Calculations on the dissociation of gaseous ClF4⁺ into ClF3 and F⁺ with ωB97M-V//ωB97X-D3(BJ) (remark: not checked against measurements) yield an energy of dissociation at 0 K of 6.98 eV.
Calculations on the gas-phase fragmentation [AuCl(CO)]⁺ → [AuCl]⁺ + CO with ωB97M-V//ωB97X-D3(BJ) (remark: not checked against measurements) yield an energy of dissociation at 0 K of 2.11 eV.
Calculations on the gas-phase dissociation Cu(OH)(Me-amd)⁺ → Cu(OH)⁺ + Me-amd (Me-amd: N,N'-dimethylacetamidinato) with ωB97M-V//ωB97X-D3(BJ) (remark: not checked against measurements; a ground state's spin is unsure) yield an energy of dissociation at 0 K of 4.37 eV.
Calculations on the unimolecular decomposition of the free CHF2I cation to F + CHFI⁺ with ωB97M-V//ωB97X-D3(BJ) (remark: not checked against measurements) yield an energy of dissociation at 0 K of 3.22 eV.
With ωB97M-V//ωB97X-D3(BJ), we obtain for the breakup of the free negative ion SnF3⁻ into SnF2 and F⁻ fragments (remark: not checked against measurements) an energy of dissociation at 0 K of 3.37 eV.
Calculations on the gas-phase dissociation HCOOMe⁺ → OCH3⁺ (rearranged) + HCO (parent molecule: methyl formate) with ωB97M-V//ωB97X-D3(BJ) (remark: not checked against measurements) yield an energy of dissociation at 0 K of 0.73 eV.
With ωB97M-V//ωB97X-D3(BJ), we obtain for the breakup of the free negative ion YOCl⁻ into YO⁻ and Cl fragments (remark: not checked against measurements) an energy of dissociation at 0 K of 4.75 eV.
With ωB97M-V//ωB97X-D3(BJ), we obtain for the dissociation of gas-phase SH⁺ into S⁺ and H (remark: not checked against measurements) an energy of dissociation at 0 K of 3.67 eV.
With ωB97M-V//ωB97X-D3(BJ), we obtain for the gas-phase dissociation GaMeBr⁻ → GaMe + Br⁻ (remark: not checked against measurements) an energy of dissociation at 0 K of 1.02 eV.
Calculations on gas-phase Te⁻ formation from Te(NH2)⁻ by NH2 elimination with ωB97M-V//ωB97X-D3(BJ) (remark: not checked against measurements) yield an energy of dissociation at 0 K of 1.87 eV.
With ωB97M-V//ωB97X-D3(BJ), we obtain for the fragmentation of gas-phase TaF4(OH)⁺ to OH⁺ and neutral TaF4 (remark: not checked against measurements) an energy of dissociation at 0 K of 6.42 eV.
With ωB97M-V//ωB97X-D3(BJ), we obtain for the gas-phase dissociation Co(acac)3⁻ → Co(acac)2 + acac⁻ (acac: acetylacetonato) (remark: not checked against measurements) an energy of dissociation at 0 K of 1.30 eV.
With ωB97M-V//ωB97X-D3(BJ), we obtain for the gas-phase dissociation SnCl3(NiPr2)⁺ → SnCl2(NiPr2)⁺ (as loosely held pieces) + Cl (remark: not checked against measurements; the ion is at best metastable) an energy of dissociation at 0 K of 1.01 eV.
Calculations on bond cleavage in isolated GeH(NH2)⁻ giving GeH⁻ + NH2 with ωB97M-V//ωB97X-D3(BJ) (remark: not checked against measurements) yield an energy of dissociation at 0 K of 2.78 eV.
With ωB97M-V//ωB97X-D3(BJ), we obtain for SiHClI2⁺(g) dissociating from its rearranged geometry to SiHClI⁺(g) and I(g) (remark: not checked against measurements) an energy of dissociation at 0 K of 1.14 eV.
With ωB97M-V//ωB97X-D3(BJ), we obtain for the gas-phase dissociation HfF(NMe2)⁻ → HfF + NMe2⁻ (remark: not checked against measurements) an energy of dissociation at 0 K of 3.67 eV.
Calculations on the gas-phase dissociation Co(C2Me2)(CO)(NO)⁻ → Co(C2Me2)(CO) + NO⁻ (C2Me2: 2-butyne) with ωB97M-V//ωB97X-D3(BJ) (remark: not checked against measurements; the double hybrid and the other functionals disagree; spin-contaminated) yield an energy of dissociation at 0 K of 2.31 eV.
Calculations on the gas-phase dissociation GeCl3(NMe2)⁻ → GeCl3⁻ + NMe2 with ωB97M-V//ωB97X-D3(BJ) (remark: not checked against measurements) yield an energy of dissociation at 0 K of 0.57 eV.
Calculations on the unimolecular decomposition of the free FeF2(CO) cation to F + FeF(CO)⁺ with ωB97M-V//ωB97X-D3(BJ) (remark: not checked against measurements) yield an energy of dissociation at 0 K of 2.85 eV.
With ωB97M-V//ωB97X-D3(BJ), we obtain for the gas-phase dissociation AsH2Ph⁺ → AsHPh⁺ + H (remark: not checked against measurements) an energy of dissociation at 0 K of 2.08 eV.
Calculations on the unimolecular decomposition of isolated Hf(NH2)⁺ to NH2 and Hf⁺ with ωB97M-V//ωB97X-D3(BJ) (remark: not checked against measurements; spin-contaminated; an atom's spin-orbit lowering may be too small) yield an energy of dissociation at 0 K of 4.61 eV.
With ωB97M-V//ωB97X-D3(BJ), we obtain for the gas-phase dissociation SiMeI3⁻ → SiI3⁻ + CH3 (remark: not checked against measurements) an energy of dissociation at 0 K of 1.65 eV.
With ωB97M-V//ωB97X-D3(BJ), we obtain for the gas-phase dissociation MoCl3(NCMe)⁺ → MoCl2(NCMe)⁺ (rearranged) + Cl (NCMe: acetonitrile) (remark: not checked against measurements) an energy of dissociation at 0 K of 3.47 eV.
With ωB97M-V//ωB97X-D3(BJ), we obtain for the gas-phase dissociation nPrCOOH⁺ (rearranged) → CH3CH2CH2CO⁺ + OH (parent molecule: butyric acid) (remark: not checked against measurements) an energy of dissociation at 0 K of 1.92 eV.